Computed values

compound; space group; case; method; remark; result
Nb; Im-3m; Al migration by the vacancy mechanism, path: the lowest for long-range travel, on Nb's site, paired with a vacancy of Nb; r2SCAN; "a rival form or path lies close; an unconfirmed saddle; the same calculation in PBEsol missed its lab check"; "lowest eigenvalue of the saddle-point elastic dipole tensor relative to the orientation-averaged ground state (positive for lattice expansion) -3.0 eV; middle eigenvalue of ΔP = P_saddle − ⟨P_ground state⟩, with ⟨ ⟩ the average over orientations (positive for lattice expansion) 3.9 eV; highest principal value of the activation elastic dipole tensor (saddle point minus orientation-averaged ground state, positive for expansion) 3.9 eV"
gas-phase reaction Te(SiH3)Cl → TeCl + SiH3; -; -; r2SCAN-D4//PBE0-D3(BJ); spin-orbit coupling is treated only roughly; reaction enthalpy for bond cleavage at 298 K 232.1 kJ mol⁻¹
polar orthorhombic (Pca21) HfO2; -; (001) film at -2% biaxial strain; PBEsol; not checked against measurements; "lattice parameter a 5.124 angstrom; unit-cell parameter b 4.917 angstrom; c-axis length 5.111 angstrom"
NiSi(010) without adsorbates, in the Pnma convention that takes b as the shortest axis; -; "HfCl4 adsorbed on a full inhibitor layer of butanethiol (bound by BuSH → C4H9S* + H*; 4.4 per nm²), 1.13 nm² cell, gas at 10 Pa"; transition-state theory on optB88-vdW//r2SCAN+rVV10; "not checked against measurements; the slab has a lower form; with estimated vibrations"; log₁₀ of the equilibrium fractional surface coverage of the undissociated molecule at 250 °C, reactions excluded -5.7
gas-phase reaction Hf(NMe2)3(acac) → Hf(NMe2)3 + acac; -; acac: acetylacetonato; a collision-limit estimate on r2SCAN-D4//PBE0-D3(BJ); not checked against measurements; "log₁₀ of the upper-bound high-pressure-limit rate coefficient in s⁻¹ at 200 °C -35.2; log₁₀ of the upper-bound high-pressure-limit rate coefficient in s⁻¹ at 300 °C -25.4; log₁₀ of the upper-bound high-pressure-limit rate coefficient in s⁻¹ at 400 °C -18.5"
H-containing amorphous SiBCN (8 at.% H, simulated as Si28B24N54C8H10); -; reaction B-N + HF → B-F + H-N of one molecule with one B-N bond, at one 1.45 Å bond picked for a low transition state and for a low product, with the attacked B bonded to 3 N, and the leaving N to 1 H and 2 B at angles of 104° and 118° to the bond; PBE0-D3(BJ) on r2SCAN+rVV10 geometries; "not checked against measurements; the glass is a bond-switching model; this glass's gap and easiest reactions may be those of defects"; relative energy ΔE of the reactant complex (free gas + empty glass = 0) -0.62 eV
clean (110) surface of tungsten; -; reaction MoF6 → MoF4* + F* + F* (in which further bonds part too), 1.13 nm² cell, gas at 10 Pa; transition-state theory on rev-vdW-DF2//r2SCAN+rVV10; "this method missed its lab check on sticking probabilities; a higher saddle may lie on the way; a structure isn't fully relaxed; its electronic state is in doubt; other bonds change too; the saddle may be that of another motion; with estimated vibrations"; "Arrhenius Ea of the reaction from the adsorbed state at 250 °C 0.01 eV; base-10 logarithm of the unimolecular rate constant from the adsorbed state in s⁻¹ at 250 °C 12.4; log10(k_rev/s⁻¹) at 250 °C -10.3; log10 of the reactive sticking coefficient at 250 °C 0.0"
gas-phase electron-impact dissociative ionization e + POBr → PO⁺ + Br + 2e; -; -; r2SCAN-D4//ωB97X-D3(BJ); not checked against measurements; thermochemical threshold at 0 K 11.84 eV